| Crystal | Case | Functional | Remark | Result |
|---|---|---|---|---|
| adatom of nitrogen on the PtSi(011) surface terminated by silicon atoms | b<a<c axes, N at 1.3 atoms per nm², energetically preferred site | r2SCAN+rVV10 on rescaled rev-vdW-DF2 geometries | the same calculation in rev-vdW-DF2 missed its lab check on pure metals; metastable, as a structure with a displaced host atom lies lower | ΔE_N = E(N*) + (3/2) E(H2, gas) − E(*) − E(NH3, gas) 2.36 eV |
| InAs(110) surface without adsorbates | reaction As2(g) → As2* (adsorption of a growth species), surface cell area 1.57 nm² | rev-vdW-DF2//r2SCAN+rVV10 | not checked against measurements; includes a rearrangement of the surface | adsorption energy E_ad (more negative means stronger binding) -1.13 eV |
| P/Mo(110) | most favorable site, 1.8 P atoms nm⁻² | rev-vdW-DF2 | this method missed its lab check on pure metals | ΔE_P = E(P*) + (3/2) E(H2, gas) − E(*) − E(PH3, gas) -2.46 eV |
| one He atom on free-standing monolayer h-BN with a 13-atom hole (the three rings about one B) whose 9 rim atoms each carry one H | - | HSE06-D3(BJ) on r2SCAN+rVV10 geometries | r2SCAN+rVV10 missed its lab check on the few such cases measured | E_ad at the equilibrium physisorption distance (negative means bound) -0.025 eV |
| clean AlAs(001)-c(4×4)β | reaction GaCl(g) → GaCl* (adsorption of a growth species), 1.28 nm² cell | r2SCAN+rVV10 | not checked against measurements; a bond of the slab itself opens | energy of adsorption (negative = bound) -1.19 eV |
| S/Rh(110) | most favorable site, 1.6 S atoms nm⁻² | RPBE on rescaled rev-vdW-DF2 geometries | the same calculation in rev-vdW-DF2 missed its lab check on pure metals | adsorption energy of S relative to H2S(g) − H2(g) (negative = exothermic) -1.81 eV |